fluorinated α-Al₂O₃ (0001) surface with an F coverage of 10.2 nm⁻², reaction Al* + 3 F* + SiCl4(g) → Al vacancy + AlF2Cl(g) + SiFCl3(g) at a top Al atom (originally bonded to 3 F and 3 O), in a rebuilt form of the surface, 1.37 nm² cell; ωB97M-V//r²SCAN+rVV10 (remark: r2SCAN+rVV10 missed its lab check on which materials etch; the surface has many rebuilt forms, and lower ones may exist); energy change of the overall reaction per etched atom: 4.34 eV
α-AlF₃ (11-20), reaction Al* + 3 F* + 2 SiBr4(g) → Al vacancy + AlFBr2(g) + 2 SiFBr3(g) at a top Al atom (originally bonded to 5 F), 1.39 nm² cell; HSE06-D3(BJ)//r²SCAN+rVV10 (remark: r2SCAN+rVV10 missed its lab check on which materials etch); energy change of the overall reaction per etched atom: 3.37 eV
fluorinated (-111) facet of m-ZrO₂ carrying 18.0 F per square nanometre, reaction Zr* + 4 F* + 4 Sn(acac)2(g) → Zr vacancy + Zr(acac)4(g) + 4 SnF(acac)(g) at a top Zr atom (originally bonded to 6 F; already out on the surface, 6.4 Å from its lattice site), in a rebuilt form of the surface, 1.33 nm² cell; r²SCAN+rVV10 (remark: this method missed its lab check on which materials etch; the surface has many rebuilt forms, and lower ones may exist; the surface is metastable, as it has a lower form); energy change of the overall reaction per etched atom: 1.69 eV